SevenNet-0 (machine-learned potential) run on RuCoNi in Cm, -1.2% biaxial strain in the (100) plane finished: energy relative to the unstrained cell = 1.884 meV/atom, mean in-plane stress, positive in tension = -2.139 GPa
SevenNet-0 (machine-learned potential) run on A15 vanadium-gallium, sheared by +3.6% between the [001] and [110] axes finished: energy relative to the unstrained cell = 2.598 meV/atom, shear stress = 1.693 GPa
Stillinger-Weber (force field) run on MoWS4, sheet, +6% biaxial strain in its plane finished: energy relative to the unstrained cell = 77.37 meV/atom, mean in-plane stress, positive in tension = 6.307 N/m
PET-OMAD-S (machine-learned potential) run on wurtzite indium(III) antimonide, ε_[1-100] = -0.75%, uniaxial finished: energy relative to the unstrained cell = 0.305 meV/atom, uniaxial stress, positive in tension = -0.370 GPa
DFT (PBEsol) run on 4H-silicon carbide, ε_biax = +1.5% in the (0001) plane finished: energy relative to the unstrained cell = 8.347 meV/atom, mean in-plane stress, positive in tension = 8.394 GPa
GFN1-xTB (tight binding) run on InGa3P4 in R3m, -2.4% uniaxial strain along [1-100] finished: energy relative to the unstrained cell = 4.069 meV/atom, uniaxial stress, positive in tension = -2.341 GPa
PET-OMat-S (machine-learned potential) run on MgCdZnO3 in P3m1, -3% biaxial strain in the (0001) plane, other dimensions held finished: energy relative to the unstrained cell = 22.38 meV/atom, mean in-plane stress, positive in tension = -11.50 GPa
PET-OMat-S (machine-learned potential) run on Ni2Al5 in R-3m, +0.8% biaxial strain in the (0001) plane finished: energy relative to the unstrained cell = 1.153 meV/atom, mean in-plane stress, positive in tension = 1.644 GPa
PBE+D3(BJ) run on In₄S₃Se₃ in P2/m, ε_biax = -3% in the (001) plane finished: energy relative to the unstrained cell = 17.75 meV/atom, mean in-plane stress, positive in tension = -4.094 GPa
MACE-MPA-0 (machine-learned potential) run on Al₃Mn₆TaAs₃ in P-6m2, ε_biax = -3.6% in the (0001) plane finished: energy relative to the unstrained cell = 23.15 meV/atom, mean in-plane stress, positive in tension = -8.263 GPa
DFT (PBE) run on high tridymite (silicon dioxide), ε_biax = -0.8% in the (10-10) plane finished: energy relative to the unstrained cell = 1.653 meV/atom, mean in-plane stress, positive in tension = -1.775 GPa
DFT (PBE) run on Al₂AsSb in R3m, ε_biax = +2% in the (11-20) plane finished: energy relative to the unstrained cell = 7.602 meV/atom, mean in-plane stress, positive in tension = 2.277 GPa
DFT (r2SCAN) run on Na₂Sb₄O₁₁ in R-3c, ε_biax = -1% in the (10-10) plane finished: energy relative to the unstrained cell = 2.115 meV/atom, mean in-plane stress, positive in tension = -2.710 GPa
PET-MAD-S 1.6 (machine-learned potential) run on potassium niobium oxide in Amm2, sheared by +4.5% between the [001] and [010] axes finished: energy relative to the unstrained cell = 2.044 meV/atom, shear stress = 1.017 GPa
MACE-MPA-0 (machine-learned potential) run on Ru3PtNi3Ge4 in P3m1, -1.5% biaxial strain in the (0001) plane finished: energy relative to the unstrained cell = 5.782 meV/atom, mean in-plane stress, positive in tension = -4.252 GPa
MACE-MPA-0+D3(BJ) (machine-learned potential) run on cesium nickel trichloride in P6₃/mmc, +2.4% uniaxial deformation along [0001], cell otherwise fixed finished: energy relative to the unstrained cell = 2.521 meV/atom, uniaxial stress, positive in tension = 1.248 GPa
GFN1-xTB (tight binding) run on Ga2PAs in Cmm2, -3% uniaxial strain along [100], other dimensions held finished: energy relative to the unstrained cell = 7.907 meV/atom, uniaxial stress, positive in tension = -3.744 GPa
PET-OMAD-S (machine-learned potential) run on PdAu in R-3m, -1.5% biaxial strain in the (10-10) plane finished: energy relative to the unstrained cell = 4.431 meV/atom, mean in-plane stress, positive in tension = -3.066 GPa
DFT (PBE) run on AlAuAsI in R3m, ε_biax = +1.6% in the (0001) plane, all other strains zero finished: energy relative to the unstrained cell = 4.350 meV/atom, mean in-plane stress, positive in tension = 1.490 GPa
PET-OMat-S (machine-learned potential) run on Ni₂CoFe in Pmm2, ε_biax = -3% in the (001) plane, all other strains zero finished: energy relative to the unstrained cell = 20.61 meV/atom, mean in-plane stress, positive in tension = -9.538 GPa
GFN1-xTB (tight binding) run on AlGaIn₂P₄ in Cm, ε_biax = -3% in the (001) plane finished: energy relative to the unstrained cell = 15.50 meV/atom, mean in-plane stress, positive in tension = -3.558 GPa
DFT (PBEsol) run on tin(IV) sulfide in Fd-3m, ε_biax = +1% in the (001) plane finished: energy relative to the unstrained cell = 0.954 meV/atom, mean in-plane stress, positive in tension = 0.630 GPa
MACE-MPA-0+D3(BJ) (machine-learned potential) run on BC₂N in P222₁, ε_[001] = +1%, uniaxial finished: energy relative to the unstrained cell = 1.030 meV/atom, uniaxial stress, positive in tension = 5.580 GPa
DFT (r2SCAN) run on SnGe3Si12 in R3m, +0.75% biaxial strain in the (0001) plane finished: energy relative to the unstrained cell = 1.486 meV/atom, mean in-plane stress, positive in tension = 1.528 GPa
PBE+D3(BJ) run on Sn₂SSe₃ in Pm, ε_[001] = +1.6%, uniaxial finished: energy relative to the unstrained cell = 1.764 meV/atom, uniaxial stress, positive in tension = 1.477 GPa
PET-MAD-S 1.6+D3(BJ) (machine-learned potential) run on SnSiGe2 in P3m1, +1.2% uniaxial strain along [11-20] finished: energy relative to the unstrained cell = 0.928 meV/atom, uniaxial stress, positive in tension = 1.006 GPa
SevenNet-l3i5 (machine-learned potential) run on TiMoCN in P3m1, +0.5% uniaxial strain along [0001] finished: energy relative to the unstrained cell = 0.392 meV/atom, uniaxial stress, positive in tension = 2.375 GPa
SevenNet-0 (machine-learned potential) run on AlGa₃N₄ in Cm, ε_[001] = -3%, uniaxial finished: energy relative to the unstrained cell = 8.135 meV/atom, uniaxial stress, positive in tension = -7.495 GPa
SevenNet-0 (machine-learned potential) run on RuPt4 in I4/mmm, -0.75% biaxial strain in the (001) plane finished: energy relative to the unstrained cell = 1.048 meV/atom, mean in-plane stress, positive in tension = -1.462 GPa
DFT (PBE) run on MoW₃O₁₂ in Pmm2, ε_biax = -1.6% in the (001) plane finished: energy relative to the unstrained cell = 9.273 meV/atom, mean in-plane stress, positive in tension = -6.133 GPa
SevenNet-0+D3(BJ) (machine-learned potential) run on Ga₂Ca₃O₅Cl₂ in I4/mmm, ε_[110] = +2%, uniaxial finished: energy relative to the unstrained cell = 3.229 meV/atom, uniaxial stress, positive in tension = 3.720 GPa
GFN1-xTB (tight binding) run on W₄Se₇Te in P3m1, ε_biax = -1.2% in the (0001) plane finished: energy relative to the unstrained cell = 3.470 meV/atom, mean in-plane stress, positive in tension = -2.519 GPa